Simulation summary

Within PBEsol, SnSiO3 (No. 13) (remark: without LO-TO splitting) is found to have a highest-frequency Γ mode without LO–TO splitting of 1123 cm^-1.
Within r2SCAN, Co3Sn4 (C2/m) (spins ferromagnetic) is found to have a net magnetization of 0.31 μB per atom.
AlSiO3 (No. 162) (+2% uniaxial strain along [1-100], other dimensions held) was studied in PBEsol, where its hole eff. mass (directional harmonic avg.) equals 0.806 m_0, its strain energy Es equals 4.646 meV per atom and its uniaxial normal stress (compression negative) equals 6.749 GPa.
Al3NiCoRu (No. 164) (P-3m1 order with 0% unlike pairs) was studied in r2SCAN, where its atomic volume equals 12.1 Å3/atom.
Within HSE06+D3(BJ), C2H12F6N6Ti (No. 12) (at 4 GPa) is found to have an atomic volume of 8.3 Å3/atom.
Within WC, C40 TaSi2 (No. 181) is found to have a density of states within about 0.2 eV of the Fermi energy of 0.368 states/eV per atom.
AgAu3 (No. 139) was studied in MS1, where its density of states within about 0.2 eV of the Fermi energy equals 0.267 states/eV per atom and its Fermi-surface average of vF equals 12.34 10⁵ m/s.
Cu2Ag2Pt3 (No. 12) was studied in MACE-MPA-0 (machine-learned potential) (remark: without LO-TO splitting), where its highest-frequency Γ mode without LO–TO splitting equals 187 cm^-1.
RuPt2PdSi4 (Pm) was studied in SevenNet-l3i5 (machine-learned potential), where its incompressibility equals 159 GPa.
Within LDA, Bi2Hg3S2Cl8 (No. 12) (+0.8% biaxial strain in the (100) plane) (remark: doubtful) is found to have a hole eff. mass (directional harmonic avg.) of 3.284 m_0.
Pb5Ba (No. 191) was studied in PBEsol, where its atomic volume equals 31.9 Å3/atom.
Within r2SCAN, SnInAu8Pd2 (No. 2) (-0.75% biaxial strain in the (001) plane) is found to have an atomic volume of 17.7 Å3/atom.